DFT results

Compound & Case & Theory & Remark & ¹⁷O quadrupolar coupling constant C_Q [MHz] \\
\hline
InGaZnO$_4$ (amorphous) & O atom (bonded to 1 In, 1 Ga and 1 Zn; 3.55 Å from the defect) at an O vacancy holding one H (charge -1; as H on metal; the missing O was bonded to 1 In, 1 Ga and 2 Zn; nearest metals Zn at 1.9 Å, Zn at 2.1 Å, In at 2.7 Å, Ga at 2.7 Å and Zn at 3.1 Å) & LAK on r2SCAN geometries & such values missed their lab check; a learned potential made the glass; metals trap two of the electrons, and in HSE06 such forms are almost never as stable as charge +1; the sign means little, as η is near 1 & -4.36 \\